First-principles data

crystal  symmetry  theory  result
rhombohedral K3Cu3P2  R-3m, rhombohedral  DFT (r2SCAN)  shear modulus 14 GPa; Young's modulus 36 GPa
wurtzite LaN  -  AMSET without the carriers' screening of phonons (r2SCAN's bands fitted to HSE06's, with spin-orbit coupling)  mobility of holes at 600 K by AMSET 5 cm²/(V s); peak power factor with holes at 600 K by AMSET 8.0 μW/(cm K²); Seebeck coefficient with 10¹⁹ holes per cm³ at 600 K by AMSET 468 μV/K; peak figure of merit with holes at 600 K for an assumed lattice 0.36; mobility of holes at 600 K by AMSET along the second-best axis 5 cm²/(V s); rate at which polar phonons scatter holes in the pure crystal at 600 K 213.3 per ps